DFT results

Q: What does DFT-PBEsol give for WVCSi (Pmm2)?
A: The ρ(300 K) is 84.5 micro-ohm cm.

Task: estimate the vdW-DF2 result for Ca2HfZrSb4 (P2/m).
Answer: ΔEf -0.75 eV per atom

Q: What does PET-MAD-S 1.6 (machine-learned potential) give for hexagonal diamond Si (P63/mmc) (+1% uniaxial strain along [0001], other dimensions held)?
A: The ΔE vs. the undeformed cell is 1.281 meV atom⁻¹ and the uniaxial stress (tension positive) is 1.984 GPa.

Q: What does DFT-PBEsol give for cubic ZrNiCuZn (F-43m, No. 216) (remark: without LO-TO splitting)?
A: The highest optical phonon frequency at Γ is 227 cm⁻¹.

Q: What does DFT-PBEsol give for MgLa2HfO6 (R-3)?
A: The hole effective mass (harmonic mean over directions) is 1.051 m_0.

Task: estimate the DFT-HSE06 result for monoclinic HgAl2Se2Te2 (C2, No. 5).
Answer: computed min. direct gap 1.931 eV

Task: estimate the DFT-r2SCAN result for orthorhombic HfZrB4 (Pmmm, No. 47).
Answer: cell volume per atom 10.1 Å³/atom

Q: What does HSEsol give for CaLaNiCu (Amm2) (-3% uniaxial strain along [001])?
A: The DOS near EF (about ±0.2 eV) is 0.567 states/eV per atom, the average vF is 4.200 10⁵ m/s, the ΔE vs. the undeformed cell is 2.023 meV atom⁻¹ and the uniaxial stress (tension positive) is -1.087 GPa.

Q: What does DFT-r2SCAN give for rhombohedral FrBe2BO3F2 (R32, No. 155)?
A: The ΔEf is -3.02 eV per atom.

Q: What does HISS give for hexagonal YMnPb (P63/mmc, No. 194)?
A: The cell volume per atom is 24.8 Å³/atom.

Task: estimate the DFT-PBEsol result for RbAgBr2 (P4/nmm).
Answer: cell volume per atom 32.7 Å³/atom

Q: What does r2SCAN+D3(BJ) give for orthorhombic InAsS3 (Cmc21, No. 36)?
A: The hole effective mass (harmonic mean over directions) is 0.659 m_0.